Simulation summary

| Formula | Theory | Lu-L bond length in the reactant (L = leaving ligand, bound through O) [angstrom] | Total Wiberg-Mayer bond index to the leaving ligand | Relaxed stretching force constant of the bond being broken [N/m] | Bader charge of the leaving ligand in the reactant [e] | Vertical bond dissociation energy, electronic energy only [kJ/mol] |
|---|---|---|---|---|---|---|
| the gas-phase reaction Lu(OiPr)3 → Lu(OiPr)2 + OiPr | PBE0-D3(BJ) | 1.991 | 0.92 | 317 | -0.74 | 446 |